ZrS2Br2, Sb substituting for S (site 1 of 2) in a sheet, 25% Sb
functional: BEEF-vdW
remark: doubtful
ionization energy: 5.7 eV

CdBeSe2(100) surface [Pna2_1, No. 33], slab thickness = 13.5 Å
functional: DFT-PBEsol
ionization energy: 5.9 eV

CrLiBr4, free-standing 2D crystal
functional: HISS
ionization energy: 7.9 eV

HfTiS4 [C2/m], sheet, 4 layers
functional: rVV10
remark: doubtful: the cells may differ in a second way, such as a distortion that only some of them made, so their differences needn't come from the stated change
ionization energy: 6.3 eV

InSiS3 [P-31m, No. 162], free-standing 2D crystal, 3 layers thick
functional: MS1
ionization energy: 6.5 eV

ZrCuTlSe3(110) surface [Cmcm, No. 63], slab thickness = 3.7 Å
functional: HISS+SOC
ionization energy: 5.1 eV

AlGaIn2Te4(100) surface [I-42m, No. 121], slab thickness = 4.1 Å
functional: N12
ionization energy: 4.9 eV

Ga2SeS, I substituting for Se in a sheet, 1 in 8
functional: HISS
remark: doubtful
ionization energy: 4.9 eV